Simulation summary

MnCoFe6 (space group Pmm2), at p = 4 GPa by PBEsol => density of states N(E) averaged over approximately E_F ± 0.2 eV 1.172 states/eV per atom
Hf4Al2CN (space group P-3m1) by vdW-DF-C09 => density of states N(E) averaged over approximately E_F ± 0.2 eV 0.368 states/eV per atom
MgPtAs2 (space group R3m) by PBE => density of states N(E) averaged over approximately E_F ± 0.2 eV 0.586 states/eV per atom, average v_F 4.578 10⁵ m/s
ZrTiVN3 (space group P3m1), [1-100] axis strained uniaxially by +1.6% by MS2 => density of states N(E) averaged over approximately E_F ± 0.2 eV 0.508 states/eV per atom
Sn2GeAl5 (space group P3m1) by PBEsol => density of states N(E) averaged over approximately E_F ± 0.2 eV 0.464 states/eV per atom
SrZrPd4Ga4 (space group P4mm), -1.5% equibiaxial strain in (001) by PBE => density of states N(E) averaged over approximately E_F ± 0.2 eV 0.564 states/eV per atom, total energy per atom referenced to zero strain 2.055 meV per atom, average in-plane normal stress (+ tensile, − compressive) -1.167 GPa
face-centered cubic iridium, at p = 5 GPa by PBE => density of states N(E) averaged over approximately E_F ± 0.2 eV 0.904 states/eV per atom, average v_F 7.974 10⁵ m/s
MnNi2O3 (space group P-3m1), on the lattice of CuNi2O3 by PBE => density of states N(E) averaged over approximately E_F ± 0.2 eV 0.763 states/eV per atom, spin polarization P close to the Fermi level -1.16 %, largest on-site spin moment 4.010 Bohr magnetons
MnFe (space group Pm-3m), +1.5% uniaxial strain along [111] by LDA => density of states N(E) averaged over approximately E_F ± 0.2 eV 1.201 states/eV per atom, average v_F 2.957 10⁵ m/s, spin polarization P close to the Fermi level 51.28 %, largest on-site spin moment 1.630 Bohr magnetons
Ti2CuAl (space group Cmmm) by SCAN => density of states N(E) averaged over approximately E_F ± 0.2 eV 0.915 states/eV per atom, average v_F 3.202 10⁵ m/s
IrWO5 (space group Amm2) by LDA => density of states N(E) averaged over approximately E_F ± 0.2 eV 0.233 states/eV per atom
TaW (space group Cmm2) by PBEsol => density of states N(E) averaged over approximately E_F ± 0.2 eV 0.720 states/eV per atom